Simulation summary

La4LuScO9 (space group Cm), Cl substituting for O (site 1 of 9), 1 in 18
functional: HSE06
remark: doubtful: the result may have an error that comes from the set-up or the analysis
maximum local spin moment: 0.093 Bohr magnetons